DFT results

We ran an optimally tuned hybrid (PBE-based, with a spin-orbit correction) on K<sub>2</sub>AuP (Cmcm, #63) and found that its calculated difference between the minimum direct gap and the fundamental gap with the optimally tuned hybrid functional is 0.00 eV.
We ran an optimally tuned hybrid (PBE-based, with a spin-orbit correction) on β-Zr<sub>2</sub>O(PO<sub>4</sub>)<sub>2</sub> and found that its calculated difference between the minimum direct gap and the fundamental gap with the optimally tuned hybrid functional is 0.13 eV.
We ran an optimally tuned hybrid (PBE-based, with a spin-orbit correction) on tetragonal scheelite BiVO<sub>4</sub> and found that its calculated difference between the minimum direct gap and the fundamental gap with the optimally tuned hybrid functional is 0.08 eV.
When Ca3NF3 (Pm-3m) is calculated with an optimally tuned hybrid (PBE-based), the calculated difference between the minimum direct gap and the fundamental gap with the optimally tuned hybrid functional is 0.00 eV, the optimally tuned short-range exact-exchange fraction is 22.4 % and the WF spread Ω for the orbital used to tune the hybrid is 1.90 Å².
When K<sub>2</sub>Sb<sub>4</sub>O<sub>11</sub> (C2/m, #12) is calculated with an optimally tuned hybrid (PBE-based, with a spin-orbit correction), the calculated difference between the minimum direct gap and the fundamental gap with the optimally tuned hybrid functional is 0.05 eV.
When K<sub>3</sub>AlO<sub>3</sub> (C2/m, #12) is calculated with an optimally tuned hybrid (PBE-based), the calculated difference between the minimum direct gap and the fundamental gap with the optimally tuned hybrid functional is 0.02 eV, the optimally tuned short-range exact-exchange fraction is 32.2 % and the WF spread Ω for the orbital used to tune the hybrid is 1.14 Å².
When monoclinic Cu<sub>2</sub>GeS<sub>3</sub> is calculated with an optimally tuned hybrid (PBE-based, with a spin-orbit correction), the calculated difference between the minimum direct gap and the fundamental gap with the optimally tuned hybrid functional is 0.00 eV.
We ran an optimally tuned hybrid (PBE-based, with a spin-orbit correction) on Ag2Al2Te3Se (C2) and found that its calculated difference between the minimum direct gap and the fundamental gap with the optimally tuned hybrid functional is 0.00 eV.
When Zr<sub>3</sub>SnO<sub>8</sub> (P2, #3) is calculated with an optimally tuned hybrid (PBE-based, with a spin-orbit correction), the calculated difference between the minimum direct gap and the fundamental gap with the optimally tuned hybrid functional is 0.13 eV.
When MgGa<sub>2</sub>Te<sub>4</sub> (I-4, #82) is calculated with an optimally tuned hybrid (PBE-based, with a spin-orbit correction), the calculated difference between the minimum direct gap and the fundamental gap with the optimally tuned hybrid functional is 0.26 eV.
We ran an optimally tuned hybrid (PBE-based, with a spin-orbit correction) on Ga<sub>2</sub>Te<sub>3</sub> (Cc, #9) and found that its calculated difference between the minimum direct gap and the fundamental gap with the optimally tuned hybrid functional is 0.21 eV.
When SrGeO<sub>2</sub> (Pmmn, #59) is calculated with an optimally tuned hybrid (PBE-based, with a spin-orbit correction), the calculated difference between the minimum direct gap and the fundamental gap with the optimally tuned hybrid functional is 0.00 eV.
We ran an optimally tuned hybrid (PBE-based, with a spin-orbit correction) on Cs<sub>2</sub>AgNbS<sub>4</sub> (Fddd, #70) and found that its calculated difference between the minimum direct gap and the fundamental gap with the optimally tuned hybrid functional is 0.09 eV.
We ran an optimally tuned hybrid (PBE-based, with a spin-orbit correction) on Na<sub>3</sub>ReN<sub>3</sub> (P2<sub>1</sub>/c, #14) and found that its calculated difference between the minimum direct gap and the fundamental gap with the optimally tuned hybrid functional is 0.22 eV.
We ran an optimally tuned hybrid (PBE-based, with a spin-orbit correction) on Cd<sub>2</sub>ZnSe<sub>3</sub> (Imm2, #44) and found that its calculated difference between the minimum direct gap and the fundamental gap with the optimally tuned hybrid functional is 0.00 eV.
When LuWN<sub>3</sub> (R3c, #161) is calculated with an optimally tuned hybrid (PBE-based, with a spin-orbit correction), the calculated difference between the minimum direct gap and the fundamental gap with the optimally tuned hybrid functional is 0.12 eV.
When KCuTe (P63/mmc) is calculated with an optimally tuned hybrid (PBE-based, with a spin-orbit correction), the calculated difference between the minimum direct gap and the fundamental gap with the optimally tuned hybrid functional is 0.00 eV.
We ran an optimally tuned hybrid (PBE-based, with a spin-orbit correction) on half-Heusler TaRuSb and found that its calculated difference between the minimum direct gap and the fundamental gap with the optimally tuned hybrid functional is 1.12 eV.
We ran an optimally tuned hybrid (PBE-based, with a spin-orbit correction) on β-MgMoO4 (C2/m) and found that its calculated difference between the minimum direct gap and the fundamental gap with the optimally tuned hybrid functional is 0.04 eV.
We ran an optimally tuned hybrid (PBE-based, with a spin-orbit correction) on MgHgSn<sub>2</sub>P<sub>4</sub> (I-4, #82) and found that its calculated difference between the minimum direct gap and the fundamental gap with the optimally tuned hybrid functional is 0.00 eV.
We ran an optimally tuned hybrid (PBE-based, with a spin-orbit correction) on La<sub>2</sub>SiO<sub>5</sub> (P2<sub>1</sub>/c, #14) and found that its calculated difference between the minimum direct gap and the fundamental gap with the optimally tuned hybrid functional is 0.07 eV.
When Mg<sub>3</sub>ZnO<sub>4</sub> (Pm-3m, #221) is calculated with an optimally tuned hybrid (PBE-based, with a spin-orbit correction), the calculated difference between the minimum direct gap and the fundamental gap with the optimally tuned hybrid functional is 1.04 eV.
When LaB<sub>2</sub>O<sub>4</sub>Cl (P-1, #2) is calculated with an optimally tuned hybrid (PBE-based, with a spin-orbit correction), the calculated difference between the minimum direct gap and the fundamental gap with the optimally tuned hybrid functional is 0.00 eV.
When Y3ScO6 (Ia-3) is calculated with an optimally tuned hybrid (PBE-based, with a spin-orbit correction), the calculated difference between the minimum direct gap and the fundamental gap with the optimally tuned hybrid functional is 0.00 eV.
We ran an optimally tuned hybrid (PBE-based, with a spin-orbit correction) on ZnBeSi2N4 (Pc) and found that its calculated difference between the minimum direct gap and the fundamental gap with the optimally tuned hybrid functional is 0.09 eV.
We ran an optimally tuned hybrid (PBE-based, with a spin-orbit correction) on MgZn<sub>3</sub>Te<sub>4</sub> (I-42m, #121) and found that its calculated difference between the minimum direct gap and the fundamental gap with the optimally tuned hybrid functional is 0.00 eV.
When CuCdGaS<sub>3</sub> (Cm, #8) is calculated with an optimally tuned hybrid (PBE-based, with a spin-orbit correction), the calculated difference between the minimum direct gap and the fundamental gap with the optimally tuned hybrid functional is 0.00 eV.
When Al<sub>2</sub>SeS (P3m1, #156) is calculated with an optimally tuned hybrid (PBE-based, with a spin-orbit correction), the calculated difference between the minimum direct gap and the fundamental gap with the optimally tuned hybrid functional is 0.10 eV.
We ran an optimally tuned hybrid (PBE-based) on K<sub>3</sub>PS<sub>4</sub> (Pnma, #62) and found that its calculated difference between the minimum direct gap and the fundamental gap with the optimally tuned hybrid functional is 0.00 eV, its optimally tuned short-range exact-exchange fraction is 37.1 % and its WF spread Ω for the orbital used to tune the hybrid is 3.14 Å².
We ran an optimally tuned hybrid (PBE-based, with a spin-orbit correction) on kesterite Cu<sub>2</sub>BeSnSe<sub>4</sub> and found that its calculated difference between the minimum direct gap and the fundamental gap with the optimally tuned hybrid functional is 0.00 eV.
We ran an optimally tuned hybrid (PBE-based, with a spin-orbit correction) on Sr<sub>2</sub>SBr<sub>2</sub> (P-3m1, #164) and found that its calculated difference between the minimum direct gap and the fundamental gap with the optimally tuned hybrid functional is 0.51 eV.
When InGaO<sub>2</sub> (Ima2, #46) is calculated with an optimally tuned hybrid (PBE-based, with a spin-orbit correction), the calculated difference between the minimum direct gap and the fundamental gap with the optimally tuned hybrid functional is 0.68 eV.